Q: What does SevenNet-l3i5 (machine-learned potential) give for Pb4Te3S (Pm-3m)?
A: The average volume per atom is 34 Å3/atom.

Q: What does PBE+D3(BJ) give for a sheet of InGaSSe (R3m) (1 layer)?
A: The cleaving energy is 0.3 J m-2.

Q: What does PBE+D3(BJ) give for the Sn₄Cu₃Au (10-10) surface (P-3m1, trigonal) (3.6 Å thick film)?
A: The calculated band-gap energy is 0.0 eV.

Q: What does revPBE give for RuNiSi2 (P4/mmm)?
A: The electronic density of states near the Fermi level (within about 0.4 eV) is 0.370 states/eV per atom.

Q: What does r2SCAN give for Sn₂KCl₅ (I4/mcm, tetragonal)?
A: The unit-cell parameter a is 8.030 Å and the lattice constant c is 14.05 Å.

Task: estimate the PBE result for GdZn (Pm-3m).
Answer: electronic density of states near the Fermi level (within about 0.2 eV) 0.994 states/eV per atom, ⟨vF⟩ 3.271 10⁵ m/s, spin polarization ratio near the Fermi energy 9.91 % and maximum spin magnetic moment on a single atom 6.943 Bohr magnetons

Task: estimate the PBE result for a niobium substitutional on titanium in FeB-type TiSi (25% Nb doping) (remark: doubtful: the average over energy may be far from the value at the Fermi level itself, and can even change the other way).
Answer: electronic density of states near the Fermi level (within about 0.4 eV) 0.468 states/eV per atom

Task: estimate the PBE+D3 result for Zn₂CdSeTe₂ (P3m1, trigonal) (remark: doubtful: the gap is so narrow that the bands may be inverted).
Answer: harmonic mean of the directional hole effective masses 0.153 m₀

Q: What does optB86b-vdW give for Bi substituting for Si (site 3 of 6) in SiGe (Pm) (1 in 12)?
A: The calculated gap between the highest occupied and lowest unoccupied levels is 0.000 eV.

Task: estimate the LDA result for a sheet of ZrSSe (P3m1) (1 layer) (remark: doubtful).
Answer: valence band maximum below the vacuum level 6.0 eV

Task: estimate the vdW-DF-cx result for Zr₂TiHfO₈ (P-42m, tetragonal) (remark: doubtful).
Answer: harmonic mean of the directional hole effective masses 2.323 m₀

Q: What does PBEsol give for the Al₃Ga₂P₂As₃ (11-20) surface (R3m, rhombohedral) (4.0 Å thick film)?
A: The conduction band minimum below the vacuum level is 3.8 eV.

Q: What does PBE give for the ZrSiO₄ (110) surface (F-43m, cubic) (8.8 Å thick film)?
A: The valence band maximum below the vacuum level is 5.9 eV.

Task: estimate the PET-OMAD-S (machine-learned potential) result for the (010) surface of alpha-V2O5 (Pmmn) (5.8 Å film).
Answer: surface energy σ 0.7 J m-2

Task: estimate the PBEsol result for a neutral C interstitial in NiAl7 (C2/m) (32-atom cell).
Answer: greatest distance moved by any host atom 0.105 Å

Q: What does MACE-MPA-0 (machine-learned potential) give for Al₄Cu₂Ni (R3m, rhombohedral)?
A: The G_VRH is 38.29 GPa, the E_VRH is 102.5 GPa, the elastic stiffness constant C11 is 158.7 GPa, the elastic stiffness constant C12 is 87.84 GPa, the elastic stiffness constant C13 is 73.65 GPa and the elastic stiffness constant C33 is 164.5 GPa.